DFT results

Task: estimate the PBEsol result for tetragonal AsGa2N (space group P-4m2).
Answer: lowest zone-center optical phonon frequency (negative if imaginary) 104.3 1/cm

Q: What does mBEEF give for trigonal CsH6InLiRb (space group P3m1) (remark: doubtful: the cell isn't fully relaxed)?
A: The E_form is -0.20 eV atom⁻¹.

Task: estimate the evGW0@r2SCAN result for two-layer pseudowollastonite (monocalcium silicate) (space group C2/c) ((001)-plane biaxial strain: +2%).
Answer: calculated band gap 7.54 eV

Q: What does HSEsol give for BaCO3 (space group R3m) (+1% biaxial strain in the (0001) plane)?
A: The calculated smallest direct gap is 6.597 eV, the strain energy is 0.891 meV/atom and the ⟨σ∥⟩ (tension positive) is 1.052 GPa.

Q: What does HSE06+D3(BJ) give for MgBiSbF12 (space group P1) (remark: without LO-TO splitting)?
A: The top zone-centre optical mode is 709 1/cm.

Task: estimate the PBEsol result for Mg3Pb4S7 (space group R-3m) (+1.5% uniaxial strain along [0001]).
Answer: volume per atom 22.2 Å³ per atom

Q: What does PBEsol give for HfZnIn2 (space group C2/m)?
A: The average DOS within approximately ±0.4 eV of the Fermi level is 0.324 states/eV per atom.

Task: estimate the r2SCAN result for hexagonal AgCsS (space group P63/mmc).
Answer: volume per atom 29.6 Å³ per atom

Task: estimate the HSE06 result for orthorhombic Ge2O8TiZr (space group Immm) (at p = 10 GPa).
Answer: lattice parameter along the a axis 5.894 angstrom, b-axis length 6.331 angstrom, c-axis length 6.453 angstrom, density 5.687 g/cm^3, mean nearest-neighbor separation 1.894 angstrom and distance from oxygen to the closest atom in its first coordination shell 1.866 angstrom

Q: What does HSE06 give for trigonal Al3N6Sc2Y (space group P3m1)?
A: The calculated band gap is 1.28 eV.

Task: estimate the PBEsol result for BaCu2P4 (space group I4/mmm).
Answer: bulk modulus K 89 GPa

Q: What does r2SCAN give for BaSe3 (space group Cmcm)?
A: The directionally averaged hole effective mass (harmonic mean) is 0.420 mₑ and the energy per atom referenced to the P-421m structure is 57.87 meV/atom.

Q: What does HSE06 give for tetragonal AuRu (space group P4/nmm)?
A: The average DOS within approximately ±0.2 eV of the Fermi level is 0.582 states/eV per atom and the average band velocity magnitude at EF is 5.360 10⁵ m/s.

Q: What does LDA (VWN) give for triclinic BiInSbTe (space group P-1)?
A: The average DOS within approximately ±0.4 eV of the Fermi level is 0.366 states/eV per atom.

Q: What does PET-OMAD-S+D3(BJ) (machine-learned potential) give for orthorhombic Al2Te5 (space group Cmc21) (remark: without LO-TO splitting)?
A: The top zone-centre optical mode is 374 1/cm.

Task: estimate the PBEsol result for Mg4P2O (space group I4/mmm).
Answer: E_form -1.22 eV atom⁻¹

Q: What does PBEsol+DMFT give for zircon-type lutetium vanadate (-1.2% uniaxial deformation along [001])?
A: The maximum dynamically screened moment of a d shell in the paramagnetic state is 0.022 Bohr magnetons and the highest instantaneous on-site magnetic moment of the d electrons is 1.478 Bohr magnetons.

Q: What does PBEsol give for orthorhombic Cd2In2S8Zn3 (space group F222) (remark: doubtful)?
A: The low-frequency dielectric constant is 10.2.

Task: estimate the evGW0@r2SCAN result for MgS (space group P42/mnm) (on the lattice of MgSe).
Answer: calculated smallest direct gap 4.812 eV

Task: estimate the PET-OMAD-S (machine-learned potential) result for rhombohedral BeS2Se2Zn3 (space group R3m).
Answer: C44 30.83 GPa, Poisson's ratio from the Hill-averaged bulk and shear moduli 0.291, polycrystalline longitudinal sound velocity 5.090 km s⁻¹, vt (polycrystal) 2.761 km s⁻¹ and Debye temperature ΘD from the average sound velocity 341.4 K

Q: What does HSE06 give for tetragonal BaHfO6Pb2 (space group P4mm)?
A: The calculated smallest direct gap is 2.673 eV.

Q: What does PET-OMat-S (machine-learned potential) give for cubic CaSiSr (space group F-43m)?
A: The lowest zone-center optical phonon frequency (negative if imaginary) is 153.6 1/cm.

Q: What does OFR2 give for cubic AlAu4Sc (space group F-43m)?
A: The volume per atom is 18.5 Å³ per atom.

Task: estimate the revTPSS result for cubic CdH6IrK (space group F-43m).
Answer: calculated band gap 3.51 eV